{"formula": "TiNbN2", "sg": "P4/mmm, no. 123", "case": "biaxially strained by +2.4% in the (110) plane", "xc": "r2SCAN meta-GGA", "(110) out-of-plane strain [%]": -0.883}